[WC] orthorhombic BiPO4 (bismuth phosphate) [Cmcm] (remark: doubtful: it includes the strain energy of another functional's geometry): formation energy = -1.98 eV/atom [measured: BiPO4 (monoclinic, P21/c): formation enthalpy = -1173 kJ/mol]
[LDA] triclinic Sn2SiGeO8 [P1]: formation energy = -1.90 eV/atom
[PBE] rhombohedral InAlBi2 [R-3m]: formation energy = 0.12 eV/atom
[PET-MAD-S 1.6+D3(BJ) (machine-learned potential)] hexagonal Al3GaN4 [P6_3mc]: formation energy = -1.45 eV/atom
[PW91] hexagonal MoPb2 [P6_222] (remark: doubtful: it includes the strain energy of another functional's geometry): formation energy = 0.79 eV/atom
[PBE] TaN [P-62m] (remark: doubtful: it includes the strain energy of another functional's geometry): formation energy = -1.36 eV/atom [measured: TaN (hexagonal): formation enthalpy = -251 kJ/mol (298 K)]
[r2SCAN] CdO [F-43m] (remark: doubtful: it includes the strain energy of another functional's geometry): formation energy = -1.16 eV/atom [measured: CdO (monteponite, Fm-3m): formation enthalpy = -61.7 kcal/mol (298 K)]
[MACE-MPA-0+D3(BJ) (machine-learned potential)] monoclinic Li8SrCaB4O12 [P2/m]: formation energy = -2.64 eV/atom
[r2SCAN] trigonal In2TeSe [P3m1] (remark: doubtful: it includes the strain energy of another functional's geometry): formation energy = -0.55 eV/atom
[r2SCAN] tetragonal AgTcO4 (silver pertechnetate) [I4_1/a] (remark: doubtful: it includes the strain energy of another functional's geometry): formation energy = -1.22 eV/atom
[PBE] C15 HfNi2: formation energy = -0.48 eV/atom
[optB86b-vdW] monoclinic In4AsP3 [Cm] (remark: doubtful: it includes the strain energy of another functional's geometry): formation energy = -0.18 eV/atom
[PBE] CoCuSi2 [Pmc21] (remark: doubtful: it includes the strain energy of another functional's geometry): formation energy = -0.22 eV/atom
[PBEsol] trigonal Cs2HfTiBr6 [P-3m1]: formation energy = -1.52 eV/atom
[MACE-MPA-0+D3(BJ) (machine-learned potential)] hexagonal NaLi2Sb [P6_3mc]: formation energy = -0.55 eV/atom
[SevenNet-0+D3(BJ) (machine-learned potential)] InGaO3 [R-3]: formation energy = -1.79 eV/atom
[PBEsol] Ba3Ta2O8 [R-3m]: formation energy = -3.01 eV/atom
[PBE+D3(BJ)] Bi2Te3 [R-3m], sheet, 1 layer: formation energy = -0.14 eV/atom
[SCAN] triclinic CaMg5W2O12 [P-1] (remark: doubtful: it includes the strain energy of another functional's geometry): formation energy = -2.78 eV/atom
[MACE-MPA-0+D3(BJ) (machine-learned potential)] MoW2Te6, sheet: formation energy = -0.02 eV/atom
[PBEsol] Mg5S4Te [I-4m2]: formation energy = -1.27 eV/atom
[PET-OMAD-S (machine-learned potential)] cubic CsTlSnCl6 [F-43m]: formation energy = -1.31 eV/atom
[PET-MAD-S 1.6 (machine-learned potential)] monoclinic CsReN2F2 [C2/c]: formation energy = -1.25 eV/atom
[PBE+D3(BJ)] ZnSnBr6 [R3]: formation energy = -0.94 eV/atom
[r2SCAN] orthorhombic Cd3ZnTe3Se [Amm2]: formation energy = -0.60 eV/atom
[PET-MAD-S 1.6+D3(BJ) (machine-learned potential)] trigonal Ga3PAsSb [P3m1]: formation energy = -0.34 eV/atom
[r2SCAN] tetragonal BaSrSb6 [P4/mmm] (remark: doubtful: it includes the strain energy of another functional's geometry): formation energy = -0.42 eV/atom
[PBEsol] monoclinic LaYNb2O8 [C2]: formation energy = -3.27 eV/atom
[PBE] hexagonal NbVN2 [P-6] (remark: doubtful: it includes the strain energy of another functional's geometry): formation energy = -1.15 eV/atom
[LDA] TiPtSe2Te2 [Pm] (remark: doubtful: it includes the strain energy of another functional's geometry): formation energy = -0.60 eV/atom
[PBE+D3(BJ)] 1T-niobium diselenide [P-3m1]: formation energy = -0.83 eV/atom
[optB88-vdW] rhombohedral GaAsP2Se6 [R3] (remark: doubtful: it includes the strain energy of another functional's geometry): formation energy = -0.11 eV/atom